crystal, space group, case, method, result
AgPd₂La₂, Cmmm, -1% biaxial strain in the (001) plane, vdW-DF-cx, density of states within about 0.2 eV of the Fermi level 0.699 states/eV per atom
MnAs₂O₆, P-31m, spins parallel, PBEsol, magnetic moment 0.56 μB/atom